DFT results

At the PET-MAD-S 1.6 (machine-learned potential) level, Ba2GaTaO6 (Fm-3m) shows a volume of 13.1 Å³/atom.